r²SCAN run on Zr₂HfP(100) (P4₂/n) finished: WF = 3.39 eV
r²SCAN+rVV10 run on Ba2InN (Cmcm), (151) surface finished: WF = 1.84 eV
r²SCAN run on Al₄Ni₅Sb₂(0001) (P-3m1), without spin polarization finished: WF = 4.47 eV
r²SCAN run on AlWCo₂(331) (Fm-3m) finished: WF = 4.79 eV
r²SCAN run on Pt₃W(213) (I4/mmm) finished: WF = 5.22 eV
r²SCAN run on Ru2TiSb (I4/mmm), (114) surface finished: WF = 4.14 eV
r²SCAN run on TaMoC2 (P63/mmc), (10-12) surface finished: WF = 4.12 eV
r²SCAN run on BaIrAs2 (P21/m), (10-2) surface finished: WF = 3.55 eV
r²SCAN run on ReYB₄(110) (Pbam) finished: WF = 3.81 eV
r²SCAN run on NiVSi(101) (Pnma) finished: WF = 4.16 eV
r²SCAN run on Co₂DyB₂(105) (I4/mmm), without spin polarization finished: WF = 3.33 eV
r²SCAN+rVV10 run on La₂RbTe₃(0001) (P6₃/mmc) finished: WF = 1.38 eV
r²SCAN run on Ni₃CaBaGe₂(100) (Pmma), without spin polarization finished: WF = 3.49 eV
r²SCAN run on cobalt aluminide(001) (Imma) finished: WF = 4.89 eV
r²SCAN+rVV10 run on Y2C2Te (C2/m), (11-2) surface finished: WF = 3.00 eV
r²SCAN run on Th₃YC₄(01-15) (R-3m) finished: WF = 2.73 eV
r²SCAN run on Ac₃BC₂N(100) (Cmcm) finished: WF = 1.89 eV
r²SCAN run on Re₃B₄(20-21) (P6₃/mmc) finished: WF = 4.81 eV
r²SCAN run on WTiBC(111) (Cmcm) finished: WF = 4.33 eV
r²SCAN run on La2Mn2Ni15 (R-3m), (01-12) surface finished: WF = 3.68 eV
r²SCAN run on Au₃CuTi₄(001) (Pmma) finished: WF = 4.56 eV
r²SCAN run on CoGeAs(100) (P2₁/c) finished: WF = 4.40 eV
r²SCAN run on CuNiSb₂(011) (Pmma), without spin polarization finished: WF = 4.57 eV
r²SCAN run on Zr2NbGe2 (Immm), (121) surface finished: WF = 3.95 eV